Computed values

Formula; Symmetry; Functional; Mean atomic volume [Å³/atom]
half-Heusler NiScSb; F-43m; BLYP; 19.9